Task: estimate the PBEsol result for Sc2Y2GaN5 (R-3m) (on the lattice of Sc2In2GaN5).
Answer: VRH shear modulus G 132.5 GPa, Hill-averaged Young's modulus 336.6 GPa, C11 416.5 GPa, C12 164.6 GPa and C13 149.0 GPa

Q: What does PET-OMat-S (machine-learned potential) give for Cr4Mg (I4/m) (at the lattice parameters of Cr4Al)?
A: The VRH shear modulus G is 62.39 GPa, the Hill-averaged Young's modulus is 170.4 GPa, the C11 is 284.6 GPa, the C12 is 178.2 GPa, the C13 is 158.4 GPa and the C33 is 340.9 GPa.

Task: estimate the SevenNet-l3i5 (machine-learned potential) result for FePt6Hg (P4/mmm).
Answer: VRH shear modulus G 66.26 GPa, Hill-averaged Young's modulus 181.7 GPa, C11 290.7 GPa, C12 205.0 GPa, C13 205.8 GPa and C33 298.5 GPa

Task: estimate the EAM (force field) result for MgZrNi2 (P42/mmc).
Answer: VRH shear modulus G 36.97 GPa, Hill-averaged Young's modulus 98.70 GPa, highest Γ-point phonon frequency of the simulation cell 362.7 1/cm, relative energy vs. Fm-3m ordering -60.17 meV atom⁻¹, ν (Hill average) 0.335 and isotropic aggregate VP 5.016 km/s

Q: What does SevenNet-0 (machine-learned potential) give for Sr2ZrSnO6 (C2/m) (on the lattice of Sr2ZrTiO6)?
A: The VRH shear modulus G is 58.68 GPa, the Hill-averaged Young's modulus is 159.0 GPa, the ν (Hill average) is 0.355, the isotropic aggregate VP is 6.587 km/s, the S-wave velocity of the polycrystalline material is 3.127 km/s and the θD^el is 441.9 K.

Q: What does PBEsol give for KMn2Br7 (Cmmm) (remark: not the ground state)?
A: The VRH shear modulus G is 4.06 GPa, the Hill-averaged Young's modulus is 10.91 GPa, the maximum spin magnetic moment on a single atom is 3.632 Bohr magnetons, the ν (Hill average) is 0.343, the isotropic aggregate VP is 2.095 km/s and the S-wave velocity of the polycrystalline material is 1.023 km/s.

Task: estimate the r2SCAN result for HgCdSTe (R3m).
Answer: VRH shear modulus G 13.77 GPa, Hill-averaged Young's modulus 37.66 GPa, C11 70.14 GPa, C12 36.59 GPa, C13 33.24 GPa and C33 78.50 GPa

Task: estimate the EAM (force field) result for Co3Cu5 (P4/mmm).
Answer: VRH shear modulus G 57.87 GPa, Hill-averaged Young's modulus 151.5 GPa, C11 241.4 GPa, C12 53.41 GPa, C13 109.4 GPa and C33 165.8 GPa

Q: What does MACE-MPA-0 (machine-learned potential) give for USbTe (P4/nmm)?
A: The VRH shear modulus G is 34.02 GPa, the Hill-averaged Young's modulus is 86.64 GPa, the C11 is 100.4 GPa, the C12 is 72.61 GPa, the C13 is 34.72 GPa and the C33 is 96.17 GPa.

Task: estimate the PET-MAD-S 1.6 (machine-learned potential) result for La2HfRh4Sn3 (P-4m2).
Answer: VRH shear modulus G 22.99 GPa, Hill-averaged Young's modulus 64.33 GPa, C11 129.1 GPa, C12 85.81 GPa, C13 95.52 GPa and C33 148.5 GPa

Task: estimate the PBEsol result for cadmium aluminate (P-42m).
Answer: VRH shear modulus G 37.53 GPa, Hill-averaged Young's modulus 101.0 GPa, C11 135.5 GPa, C12 110.1 GPa and C13 79.76 GPa

Q: What does PET-MAD-S 1.6 (machine-learned potential) give for strontium indium sulfide (I422)?
A: The VRH shear modulus G is 19.12 GPa, the Hill-averaged Young's modulus is 48.46 GPa, the C11 is 53.59 GPa, the C12 is 20.85 GPa, the C13 is 16.70 GPa and the C33 is 107.5 GPa.

Task: estimate the PET-OMat-S (machine-learned potential) result for La2RhPdB2N2 (C222).
Answer: VRH shear modulus G 62.84 GPa, Hill-averaged Young's modulus 165.1 GPa, highest Γ-point phonon frequency of the simulation cell 1008 1/cm, relative energy vs. P-4m2 ordering -5.426 meV atom⁻¹, ν (Hill average) 0.314 and isotropic aggregate VP 5.461 km/s

Task: estimate the PBEsol result for Cd2HgSe3 (P3m1).
Answer: VRH shear modulus G 14.75 GPa, Hill-averaged Young's modulus 40.44 GPa, C11 76.78 GPa, C12 42.31 GPa, C13 37.30 GPa and C33 80.47 GPa

Q: What does MACE-MPA-0 (machine-learned potential) give for HfAlS2 (R-3m)?
A: The VRH shear modulus G is 36.53 GPa, the Hill-averaged Young's modulus is 84.33 GPa, the C11 is 119.6 GPa, the C12 is 35.72 GPa, the C13 is -17.98 GPa and the C33 is 130.9 GPa.

Task: estimate the PBEsol result for YbCd2P2 (P-3m1).
Answer: VRH shear modulus G 38.09 GPa, Hill-averaged Young's modulus 96.24 GPa, C11 125.8 GPa, C12 47.78 GPa, C13 40.64 GPa and C33 103.9 GPa

Task: estimate the PBEsol result for Ba2CdWO6 (Fm-3m) (at the lattice parameters of Ba2MnWO6).
Answer: VRH shear modulus G 71.87 GPa, Hill-averaged Young's modulus 191.1 GPa, C11 317.1 GPa, C12 121.4 GPa and C44 58.35 GPa

Q: What does MACE-MPA-0 (machine-learned potential) give for SrAlBr6 (Fm-3m)?
A: The VRH shear modulus G is 5.81 GPa, the Hill-averaged Young's modulus is 15.73 GPa, the C11 is 36.49 GPa, the C12 is 8.87 GPa, the C44 is 2.96 GPa and the ν (Hill average) is 0.355.

Task: estimate the PET-OMat-S (machine-learned potential) result for YScTl2Se4 (P2/m).
Answer: VRH shear modulus G 22.96 GPa, Hill-averaged Young's modulus 57.87 GPa, ν (Hill average) 0.260, isotropic aggregate VP 3.341 km/s, S-wave velocity of the polycrystalline material 1.902 km/s and θD^el 207.1 K

Q: What does PET-OMat-S (machine-learned potential) give for La4Au3Cu (Pmm2)?
A: The VRH shear modulus G is 11.63 GPa, the Hill-averaged Young's modulus is 32.69 GPa, the ν (Hill average) is 0.406, the isotropic aggregate VP is 2.824 km/s, the S-wave velocity of the polycrystalline material is 1.125 km/s and the θD^el is 125.9 K.

Q: What does MACE-MPA-0 (machine-learned potential) give for V2WSi6 (C222)?
A: The VRH shear modulus G is 166.4 GPa, the Hill-averaged Young's modulus is 410.4 GPa, the ν (Hill average) is 0.233, the isotropic aggregate VP is 8.576 km/s, the S-wave velocity of the polycrystalline material is 5.062 km/s and the θD^el is 711.9 K.

Q: What does MACE-MPA-0 (machine-learned potential) give for Rb2LiAuH6 (I4/mmm)?
A: The VRH shear modulus G is 10.79 GPa, the Hill-averaged Young's modulus is 26.19 GPa, the C11 is 29.75 GPa, the C12 is 9.85 GPa, the C13 is 8.29 GPa and the C33 is 25.30 GPa.

Q: What does PET-MAD-S 1.6+D3(BJ) (machine-learned potential) give for Sc2H2IBr3 (P3m1)?
A: The VRH shear modulus G is 22.20 GPa, the Hill-averaged Young's modulus is 54.95 GPa, the C11 is 120.9 GPa, the C12 is 32.47 GPa, the C13 is 6.39 GPa and the C33 is 38.71 GPa.

Task: estimate the Stillinger-Weber (force field) result for CdHg5S5Se (P3m1).
Answer: VRH shear modulus G 25.52 GPa, Hill-averaged Young's modulus 67.60 GPa, C11 100.3 GPa, C12 48.10 GPa, C13 43.86 GPa and C33 105.1 GPa